formula, space group, case, method, remark, result
TiMo2Si3, "Amm2, no. 38", [010] axis strained uniaxially by -1.5%, r2SCAN+SOC, -, density of states within about 0.2 eV of the Fermi level 0.135 states/eV per atom
TeSe, "C2, no. 5", -, DFT (LDA), -, energy of formation -0.01 eV per atom
GdTmIn, P63/mmc, -, PET-OMat-S (machine-learned potential), -, shear modulus (Hill average) 26.22 GPa; Young's modulus (Hill average) 66.94 GPa; elastic constant C11 88.33 GPa; elastic constant C12 51.14 GPa; elastic constant C13 17.31 GPa; elastic constant C33 102.7 GPa
Hf3S5Se, "R3, no. 146", -, optB88-vdW, without LO-TO splitting, top optical phonon 323 cm⁻¹